DFT results

silver (Ag) (Fm-3m), vacancy-assisted Ru migration, substituting for Ag, as a complex with a vacant Ag site
functional: PBEsol on r2SCAN geometries
magnetic moment of Ru (in the lowest state): 0 μB